First-principles data

formula; case; functional; remark; shortest Ga_ads–F_surf bond distance [angstrom]
GaMe3 adsorbed on Si(100)-(2×1), with one F on each dimer atom; coverage 0.85 per nm², intact; r2SCAN+rVV10; at best metastable, as a reacted form is lower in r2SCAN+rVV10; 2.38